Calculated properties

Ca3Co5AlSi6 (Pmm2) by DFT (r2SCAN) -> theoretical electronic band gap 0.0 eV
Ca2ZrO4 (P21/c) by hybrid DFT (HSE06) -> theoretical electronic band gap 5.6 eV
NaAuF2 (R-3m) by hybrid DFT (HSE06) -> theoretical electronic band gap 2.8 eV
CrFeAl (P3m1) by DFT (r2SCAN) -> theoretical electronic band gap 0.0 eV